Computed values

Within r2SCANh, Ga₁₅Ag₁₆YTe₈S₂₄ [P1] is found to have a magnetic moment of 0.00 μB per atom.

V₃TiO₉ [Cc] was studied in r2SCAN+U (remark: the magnetic order is undecided), where its magnetic moment equals 0.08 μB per atom.

2H-TaTe2 [P63/mmc] was studied in rev-vdW-DF2 (remark: the magnetic order is undecided), where its magnetic moment equals 0.08 μB per atom.

Within HSE06 hybrid DFT, LuBiB₂O₆ [R3̄] is found to have a magnetic moment of 0.00 μB per atom.

Zr₅GeSb₃ [P6₃/mcm] was studied in r2SCAN meta-GGA, where its magnetic moment equals 0.00 μB per atom.

Within r2SCAN meta-GGA, Pd₂S [Pnma] is found to have a magnetic moment of 0.00 μB per atom.

Within r2SCAN+rVV10, CdAg₄Ge₂S₇ [Cc] is found to have a magnetic moment of 0.00 μB per atom.

Zn2Ni(BC4N4)3(CN)4 [P3m1] was studied in r2SCAN+rVV10, where its magnetic moment equals 0.00 μB per atom.

Within r2SCAN meta-GGA, GaTcSc₄ [F4̄3m] is found to have a magnetic moment of 0.00 μB per atom.

Sn₂Ru₃Ti₂ [R3m] was studied in r2SCAN meta-GGA, where its magnetic moment equals 0.00 μB per atom.

Within r2SCAN+rVV10, Pb3(BO3)2 [R-3] is found to have a magnetic moment of 0.00 μB per atom.

Ti₂ZrTe [I4̄] was studied in r2SCAN meta-GGA (remark: the magnetic order is undecided), where its magnetic moment equals 0.03 μB per atom.